Computed values

Task: estimate the optB88-vdW//rev-vdW-DF2 result for SiClF adsorbed on the NiSi (010) facet terminated by nickel and silicon (b axis shortest, c axis longest) (remark: the same calculation in rev-vdW-DF2 missed its lab check).
Answer: formation energy (against HF(g), SiH4(g), HCl(g) and H2(g)) -3.16 eV

Q: What does PBEsol ΔSCF on r2SCAN+rVV10 geometries give for a surface O atom (bonded to Ga and 3 In; 2.9 Å below the adsorbate-free surface's top heavy atom) beside reacted HF (split into F (on In and Zn) and H (on O)) on bare amorphous InGaZnO4 (coverage 0.86 per nm²) (remark: its lab check passed, but had no case like this; one small patch, and a learned potential made the glass; other products may be lower)?
A: The core-level O 1s binding energy (from the vacuum level of the adsorbate-free surface, calibrated to one measured line) is 536.49 eV and the core-level O 1s binding-energy shift (relative to the substrate's own line) is 0.41 eV.